compound; case; theory; remark; result
Al1 N1; complex formed by an interstitial H atom and a Hf substitutional on Al, +1 charge state, S = 1/2, symmetry close to Cs; r2SCAN on HSE06 geometries; this charge is never the stable one; "net spin on all the Al atoms 0.06 electrons; net spin on all the H atoms 0.48 electrons; net spin on all the Hf atoms 0.02 electrons; net spin on all the N atoms 0.44 electrons"
corundum (Al2O3); Os substitutional on Al, spin-1/2 center with charge -2 and roughly C1 symmetry; r2SCAN on HSE06 geometries; this charge is never the stable one; "net spin on all the Al atoms 0.04 electrons; net spin on all the O atoms 0.29 electrons; net spin on all the Os atoms 0.67 electrons"
cubic Y2O3; complex formed by an interstitial H atom and an Al substitutional on Y, defect charge +2, S = 1/2, Y position (6 × O, d_avg = 2.28 Å), ~C1 point symmetry; DD-PBE0 on HSE06 geometries; -; "net spin on all the Al atoms -0.01 electrons; net spin on all the H atoms 0.00 electrons; net spin on all the O atoms 1.03 electrons; net spin on all the Y atoms -0.03 electrons"